First-principles data

[HSE06 hybrid DFT] substitutional Ga on the Si site at the C49-TiSi2(131)/Si(111) interface, 1.3×10¹⁴/cm² (remark: an idealized interface; the same calculation in r2SCAN failed its lab check): n-type SBH = 0.86 eV, ΦBp = 0.29 eV
[r2SCAN with HSE06 band edges] Er3Si5/diamond(111) (remark: this method failed its lab check; 4f levels left out): n-type Schottky barrier = 4.16 eV, p-type Schottky barrier = 1.13 eV
[r2SCAN meta-GGA] S in place of Ge or Si at the interface of NiSi0.5Ge0.5(10-1) on Si0.5Ge0.5(111), 1.88×10¹⁴ per cm² (remark: another sort of site lies lower; an idealized interface; this method failed its lab check): n-type SBH = 0.24 eV, ΦBp = 0.36 eV
[r2SCAN+rVV10 with HSE06 band edges] Ni(100) contact to 1L HfSe2 (remark: this method failed a lab check: a barrier's change between two contacts, against spectra): n-type Schottky barrier = 0.236 eV, p-type Schottky barrier = 0.90 eV